Computed values

IrTiSr (No. 129), vanadium-for-titanium substitution, 1 in every 8 substituted
functional: PBEsol
density of states within about 0.4 eV of the Fermi level: 0.932 states/eV per atom

Ti3FeRh2 (P4/mmm), (110) surface, 6.2 Å film
functional: MACE-MPA-0 (machine-learned potential)
surface energy: 2.0 J/m²

Al2Co3WTi2Ge (No. 6)
functional: PBEsol
remark: doubtful: the cell and its end members may not have kept one structure
energy of mixing from Ti2WCo3Ge3 and Ti2WCo3Al3 in the Amm2 structure: -10.85 meV/atom

Pt4S3Se5 (Cm), sheet, 1 layer
functional: rVV10
remark: doubtful
electron affinity: 4.4 eV

Pb3S2Se (P21/m)
functional: LAK
remark: doubtful
mean electron effective mass: 0.19 electron masses

PdBaGe(0 0 1) (No. 198), slab thickness = 13.5 Å
functional: rev-vdW-DF2
density of states within about 0.2 eV of the Fermi level: 0.526 states/eV per atom

scheelite-type UGeO4
functional: PBEsol
remark: doubtful
theoretical band gap: 0.0 eV

HfSbSe4 (No. 12), neutral hafnium-site vacancy, 36-atom cell, μi = μi(pure element)
functional: r2SCAN+D3(BJ)
formation energy: 7.6 eV

AlAg2(0 0 1) (No. 15), slab thickness = 4.6 Å
functional: PET-OMAD-S (machine-learned potential)
surface energy: 0.9 J/m²

Ti5ZrC6 (No. 12), neutral carbon-site vacancy (site 1 of 2), 36-atom cell, μi = μi(pure element)
functional: HSE06
remark: doubtful: it includes the strain energy of another functional's geometry
formation energy: 0.8 eV

YLiBr4 (No. 10)
functional: rev-vdW-DF2
theoretical band gap: 2.9 eV

Al3AuPt2Zr3 (No. 157), neutral gold-site vacancy, supercell size: 54 atoms
functional: PBEsol
density of states within about 0.4 eV of the Fermi level: 0.576 states/eV per atom

ZnRh5W4 (No. 123), silver-for-rhodium substitution (site 2 of 3), with 10% silver
functional: PBEsol
density of states within about 0.4 eV of the Fermi level: 0.565 states/eV per atom

Rh2La2MgLiSi4 (No. 21)
functional: MS-PBEl
density of states within about 0.4 eV of the Fermi level: 0.592 states/eV per atom

ilmenite magnesium titanate, lutetium-for-magnesium substitution, 1 in every 8 substituted
functional: SCAN+rVV10
remark: doubtful: it includes the strain energy of another functional's geometry
substitution energy: -0.6 eV

Ta4MoCr (P4/mmm), neutral Ta-on-Cr antisite, 24-atom cell, from the pure elements
functional: PBEsol
formation energy: 0.3 eV